DFT results

At the HSE06+D3 level, Au3(NO2)4(NO3)16As (space group P-1) shows an E_form of -0.15 eV/atom.
At the DFT (r2SCAN) level, Ti₄NiSb₂ (space group I4/mcm, No. 140) shows an E_form of -0.52 eV/atom.
At the r2SCAN+D4 level, ScTa2S6 (space group C2/m) shows an E_form of -1.42 eV/atom.
According to r2SCAN+U, Sr₅Mn₅O₁₃ (space group P4/m, No. 83) has an E_form of -2.59 eV/atom.
According to DFT (r2SCAN), BaRu₃O₉ (space group P2₁/m, No. 11) has an E_form of -1.34 eV/atom.
According to DFT (r2SCAN), Hf3NiSi3 (space group C2/m) has an E_form of -0.89 eV/atom.
At the r2SCAN+U level, ordered Ca₄Mg₀.₅Zn₀.₅Fe₃Si₈O₂₄ (space group C2, No. 5) shows an E_form of -2.98 eV/atom.
At the DFT (r2SCAN) level, Nd₃CuGa₃ (space group C2/m, No. 12) shows an E_form of -0.60 eV/atom.
At the HSEsol level, K8LiAg7Bi8Cl40 (space group C2) shows an E_form of -1.25 eV/atom.
At the DFT (r2SCAN) level, Sc₆IrTe₂ (space group P-62m, No. 189) shows an E_form of -0.91 eV/atom.
According to r2SCAN+rVV10, Cu₂HgSiS₄ (space group Pmn2₁, No. 31) has an E_form of -0.50 eV/atom.
At the r2SCAN+rVV10 level, Cs2Zn3S4 (space group Ibam) shows an E_form of -1.19 eV/atom.
At the r2SCAN+rVV10 level, Zr2Sb (space group I4/mmm) shows an E_form of -0.77 eV/atom.
According to r2SCAN+rVV10, MgGa₂GeN₄ (space group I-42m, No. 121) has an E_form of -0.73 eV/atom.
According to DFT (r2SCAN), KBiTe₂ (space group R-3m, No. 166) has an E_form of -0.74 eV/atom.
At the vdW-DF3-opt2 level, TiNb₂Te₆ (space group C2/m, No. 12) shows an E_form of -0.52 eV/atom.
According to r2SCAN+rVV10, Pr₁₁Ni₄In₉ (space group Cmmm, No. 65) has an E_form of -0.56 eV/atom.
When Ag2O (Pn-3m) is measured, the formation enthalpy is -0.107 eV/atom (cubic, 298 K). According to r2SCAN+rVV10, cubic Ag2O (space group Pn-3m) has an E_form of -0.13 eV/atom.
According to DFT (r2SCAN), Zr₃₆B₁₈PN₁₈ (space group Pm, No. 6) (spin-paired calculation) has an E_form of -1.34 eV/atom.
At the optB86b-vdW level, Cs2AgBiCl6 double perovskite (space group Fm-3m) shows an E_form of -1.55 eV/atom.
According to DFT (r2SCAN), Sc₆MgIr₅ (space group Immm, No. 71) has an E_form of -0.96 eV/atom.
Measurements on MgSiO3 (enstatite, Pbca) find a formation enthalpy of -1548.9 kJ/mol (298 K). At the DFT (r2SCAN) level, high-temperature clinoenstatite (MgSiO₃) shows an E_form of -3.06 eV/atom.
According to r2SCAN+rVV10, PbGe3 (space group P-4m2) has an E_form of 0.19 eV/atom.
According to DFT (r2SCAN), V₂RuN (space group P6₃/mmc, No. 194) has an E_form of -0.80 eV/atom.